With hybrid DFT (HSE06), we obtain for interstitial Si in diamond cubic Si (space group Fd-3m) (charge -1, spin 1/2, about C2v symmetry, nucleus: Si with 5 Si at 2.35 to 2.46 Å, 2.46 Å from the atom with the most spin, mean of 2 alike) (remark: probably depends on the cell's size; sensitive to the k-mesh) an atomic spin population (Voronoi partitioning) of 0.021 electrons, an atomic s spin population ρ_s (PAW sphere) of -0.003 electrons, a p-projected spin magnetization within the atom's PAW sphere of -0.007 electrons and a d-orbital spin population in the atom's PAW sphere of 0.009 electrons. Calculations on P on Si's site next to a vacancy of Si in 4H-SiC (space group P63mc) (4H polytype, charge -2, spin 1/2, on the hexagonal site of Si and the quasi-cubic site of Si, about C1 symmetry, nucleus: Si with 4 C at 1.83 to 1.91 Å, 1.83 Å from the atom with the most spin, the higher in isotropic coupling's size of 2 such) with hybrid DFT (HSE06) yield an atomic spin population (Voronoi partitioning) of 0.014 electrons, an atomic s spin population ρ_s (PAW sphere) of -0.003 electrons, a p-projected spin magnetization within the atom's PAW sphere of -0.007 electrons and a d-orbital spin population in the atom's PAW sphere of 0.012 electrons. With DD-PBE0 on HSE06 geometries, we obtain for C_N-C_Si in β-trisilicon tetranitride (space group P63/m) (charge +2, spin 1/2, on the N site with 3 Si at a mean 1.73 Å, about Cs symmetry, nucleus: Si with 4 N at 1.71 to 1.80 Å, 4.1 Å from the atom with the most spin, mean of 2 alike) an atomic spin population (Voronoi partitioning) of 0.005 electrons. Calculations on Ge on Si's site next to P on Si's site in alpha-quartz SiO2 (space group P3221) (charge 0, spin 1/2, about C1 symmetry, nucleus: Si with 4 O at 1.60 to 1.62 Å, 3.15 Å from the atom with the most spin) with hybrid DFT (HSE06) (remark: this charge is never the stable one) yield an atomic spin population (Voronoi partitioning) of 0.005 electrons, an atomic s spin population ρ_s (PAW sphere) of 0.002 electrons, a p-projected spin magnetization within the atom's PAW sphere of 0.002 electrons and a d-orbital spin population in the atom's PAW sphere of 0.001 electrons. Calculations on H_i-H_i in monoclinic hafnium(IV) oxide (space group P21/c) (charge +1, spin 1/2, about C1 symmetry, nucleus: Hf with 7 O at 2.10 to 2.23 Å and 1 H at 2.37 Å, with the most spin) with r2SCAN on HSE06 geometries (remark: this charge is never the stable one) yield an atomic spin population (Voronoi partitioning) of 0.276 electrons. With DD-PBE0 on HSE06 geometries, we obtain for O_As in zinc-blende gallium monoarsenide (space group F-43m) (charge 0, spin 1/2, about C3v symmetry, nucleus: As with 4 Ga at 2.45 to 2.46 Å, 10.08 Å from the atom with the most spin, mean of 3 alike) (remark: this charge is never the stable one) an atomic spin population (Voronoi partitioning) of 0.003 electrons. Calculations on a vacancy of O next to a vacancy of O in Si2N2O (space group Cmc21) (charge -1, spin 1/2, about Cs symmetry, nucleus: Si with 1 O at 1.64 Å and 3 N at 1.72 to 1.74 Å, 3.07 Å from the atom with the most spin, mean of 2 alike) with PBEsol on HSE06 geometries yield an atomic spin population (Voronoi partitioning) of 0.003 electrons. Calculations on N_O-H_i in monoclinic zirconium(IV) oxide (charge -1, spin 1/2, on the O site with 3 Zr at a mean 2.09 Å, about C1 symmetry, nucleus: Zr with 7 O at 2.03 to 2.30 Å, 3.97 Å from the atom with the most spin) with hybrid DFT (HSE06) (remark: this charge is never the stable one) yield an atomic spin population (Voronoi partitioning) of 0.026 electrons, an atomic s spin population ρ_s (PAW sphere) of 0.002 electrons and a d-orbital spin population in the atom's PAW sphere of 0.021 electrons. Calculations on C_Al-N_O in corundum (aluminum(III) oxide) (charge -1, spin 1/2, about C1 symmetry, nucleus: Al with 6 O at 1.75 to 2.13 Å, 3.12 Å from the atom with the most spin) with r2SCAN on HSE06 geometries (remark: this charge is never the stable one) yield an atomic spin population (Voronoi partitioning) of 0.008 electrons. Calculations on Co on Ga's site in InGaZnO4 (space group P2/m) (Ga and Zn ordered in rows, charge +1, spin 3/2, about Cs symmetry, nucleus: Zn with 4 O at 1.97 to 2.01 Å, 3.36 Å from the atom with the most spin, mean of 2 alike) with hybrid DFT (HSE06) (remark: the ground state is unsure) yield an atomic spin population (Voronoi partitioning) of 0.007 electrons, an atomic s spin population ρ_s (PAW sphere) of 0.001 electrons, a p-projected spin magnetization within the atom's PAW sphere of 0.003 electrons and a d-orbital spin population in the atom's PAW sphere of 0.004 electrons.